DFT results

crystal	space group	case	functional	remark	result	expt.
tetragonal InGaAs₂(001) [zincblende (100)] covered by cubic CaS(100), lattice match 2	-	-	r²SCAN+rVV10 with HSE06 band edges	-	valence offset (film less substrate) -2.14 eV; conduction offset (film less substrate) 0.696 eV	-
Sc₂NbWC₃H	R-3m	-	r²SCAN	-	net magnetic moment 0.00 μB/atom	-
ReZrSi	P4₁22	-	r²SCAN	-	bulk modulus 203 GPa	-
Pm-3m ZrRu(110) on Fm-3m HfN(100), fit 2	-	-	r²SCAN+rVV10	-	work of separation 3.22 J/m²; shortest distance across 2.59 Å; contact potential 2.10 eV	-
In₀.₂₅Ga₀.₇₅As₀.₃₁₂₅Sb₀.₆₈₇₅/In₀.₂₅Al₀.₇₅As₀.₅Sb₀.₅ heterostructure grown on InAs(001)	-	-	HSE06+SOC	-	electron barrier from the first layer into the second 0.609 eV; hole barrier from the first layer into the second 0.466 eV; calculated first layer's gap 0.336 eV; calculated second layer's gap 1.41 eV	-
cubic FeS₂(100)/orthorhombic FeP₂(101) interface	-	-	r²SCAN+rVV10	-	work of separation 2.83 J/m²; shortest distance across 2.15 Å; interface dipole -0.268 eV	-
tetragonal Sn(100)/monoclinic Ga₂O₃(100) interface	-	-	r²SCAN+rVV10	this method failed a lab check: work of separation	work of separation 0.461 J/m²	-
I4/mmm In(101) on P63/mmc K3Sb(10-10), fit 2	-	-	r²SCAN+rVV10 with HSE06 band edges	this method failed a lab check: a barrier's change between two metals on one substrate	electron barrier -0.231 eV; hole barrier 1.10 eV	-
hexagonal InN(10-10) covered by hexagonal ZnO(11-20)	-	-	r²SCAN+rVV10 with HSE06 band edges	-	valence offset (film less substrate) -0.951 eV; conduction offset (film less substrate) 0.886 eV	the interface of InN with ZnO: valence band offset = 0.82 eV (in size, (0001) face, photoemission), conduction band offset = 1.85 eV (in size, (0001) face, photoemission)
Ta₄CN₃	P-6m2	-	r²SCAN	-	formation energy -1.09 eV/atom	-
Fm-3m KBr(100) on Pmn21 Cu2MgSiSe4(010)	-	-	r²SCAN+rVV10	-	work of separation 0.221 J/m²; shortest distance across 2.55 Å; interface dipole -0.823 eV	-
cubic TiCoSb(110)/tetragonal CuInSe₂(110) interface	-	-	r²SCAN+rVV10	-	work of separation 2.00 J/m²; shortest distance across 2.36 Å; interface dipole -0.270 eV	-
Fm-3m MgS(100) on P42/nmc HfO2(101), fit 4	-	-	r²SCAN+rVV10 with HSE06 band edges	-	valence offset (film less substrate) 1.97 eV; conduction offset (film less substrate) -0.502 eV	-
ordered inverse spinel dizinc stannate	P4₁22	no spin	r²SCAN	-	formation energy -1.73 eV/atom	-
Fm-3m Co2FeAl(110) on Fm-3m CaF2(110), fit 2	-	-	r²SCAN+rVV10	-	shortest distance across 1.89 Å; interface dipole 2.27 eV	-
AuCu3-type TmIn₃(100)/hexagonal AlN(10-10)	-	-	r²SCAN+rVV10 with HSE06 band edges	this method failed a lab check: a barrier's change between two metals on one substrate; 4f levels left out	electron barrier 2.16 eV; hole barrier 3.48 eV	-
hcp Os(0001)/α-Mg₃Sb₂(10-11) interface, lattice match 2	-	-	r²SCAN+rVV10	-	shortest distance across 2.72 Å; interface dipole 2.45 eV	-
cubic SiGe(110)/tetragonal Zn₃P₂(100) interface	-	-	r²SCAN+rVV10	-	work of separation 2.06 J/m²; shortest distance across 2.28 Å; interface dipole 0.404 eV	-
HfW2GaC2	P63/mmc	-	r²SCAN	-	shear modulus 124 GPa; Young's modulus 319 GPa	-
hexagonal TaS₂(0001)/trigonal Ta₂C(01-11) interface	-	-	r²SCAN+rVV10	-	work of separation 2.12 J/m²; shortest distance across 2.45 Å; contact potential 1.61 eV	-
bcc Ta(110)/cubic Ge(110) interface	-	-	r²SCAN+rVV10	-	shortest distance across 2.53 Å; interface dipole 0.322 eV	-
delafossite PtCoO₂(11-20)/hexagonal WSe₂(0001), lattice match 2	-	-	r²SCAN+rVV10 with HSE06 band edges	this method failed a lab check: a barrier's change between two metals on one substrate	electron barrier 0.744 eV; hole barrier 0.672 eV	-
cubic CuI(110)/tetragonal TeO₂(101) interface	-	-	r²SCAN+rVV10	-	work of separation 0.206 J/m²; shortest distance across 1.94 Å; interface dipole 0.646 eV	-
Ir₂TiMg₂	I4/mmm	-	r²SCAN	-	bulk modulus 113 GPa	-
rhombohedral RbLuO₂(0001)/rhombohedral KLuS₂(0001) interface	-	-	r²SCAN+rVV10	-	work of separation 1.16 J/m²; shortest distance across 2.54 Å; interface dipole -0.504 eV	-
cubic AlAs(100) covered by tetragonal GeO₂(100), lattice match 2	-	-	r²SCAN+rVV10 with HSE06 band edges	-	valence offset (film less substrate) -3.01 eV; conduction offset (film less substrate) -1.24 eV	-
cubic Ge(100)/orthorhombic SrHfO₃(010) interface	-	-	r²SCAN+rVV10	-	work of separation 1.16 J/m²; shortest distance across 1.97 Å; interface dipole 3.59 eV	-
fcc Co(100)/cubic NaCl(100)	-	-	r²SCAN+rVV10 with HSE06 band edges	this method failed a lab check: a barrier's change between two metals on one substrate	electron barrier 2.22 eV; hole barrier 4.47 eV	-
cubic RuAl(110)/rhombohedral Ag₃AsSe₃(11-20) interface	-	-	r²SCAN+rVV10	this method failed a lab check: work of separation	work of separation 2.05 J/m²	-
cubic CsH(100)/trigonal Ge₂Sb₂Te₅(0001) interface	-	-	r²SCAN+rVV10	-	work of separation 0.230 J/m²; shortest distance across 3.78 Å; interface dipole -1.11 eV	-
In0.6875Ga0.3125As/In0.125Al0.3125Ga0.5625As0.5625Sb0.4375 on In0.25Ga0.75As(001)	-	-	HSE06+SOC	-	electron barrier from the first layer into the second 0.810 eV; hole barrier from the first layer into the second -0.226 eV; calculated first layer's gap 0.505 eV; calculated second layer's gap 1.09 eV	-
orthorhombic Li₂PdO₂(001) covered by rock-salt KF(100)	-	-	r²SCAN+rVV10 with HSE06 band edges	-	valence offset (film less substrate) -4.58 eV; conduction offset (film less substrate) 0.573 eV	-